With r2SCAN+D3(BJ)-ATM, we obtain for AgCu3 (R-3m) (remark: doubtful: it includes the strain energy of another functional's geometry) a ΔE_f of 0.11 eV/atom. With DFT (PBEsol), we obtain for Ni4 Si4 Ti3 (Immm, no. 71) a ΔE_f of -0.85 eV/atom. Calculations on beta-USi2 (P6/mmm, no. 191) with SevenNet-0 (machine-learned potential) yield a ΔE_f of -0.38 eV/atom. Experiment gives USi2 (phase not stated) a formation enthalpy of -31.1 kcal/mol (298 K). With LAK, we obtain for Ni3 Si8 Ti1 (R-3m, no. 166) (remark: doubtful: it includes the strain energy of another functional's geometry) a ΔE_f of -0.17 eV/atom. Calculations on TaPtSe3Te (Cm) with DFT-LDA (remark: doubtful: it includes the strain energy of another functional's geometry) yield a ΔE_f of -0.46 eV/atom. Calculations on Zn1 Zr5 (P4/mmm, no. 123) with SevenNet-l3i5 (machine-learned potential) yield a ΔE_f of -0.08 eV/atom. With MACE-MPA-0 (machine-learned potential), we obtain for As3 Mo1 Y1 (P21/m, no. 11) a ΔE_f of -0.26 eV/atom. With HSE06 hybrid DFT, we obtain for SnGe8C (Cm) a ΔE_f of 0.27 eV/atom.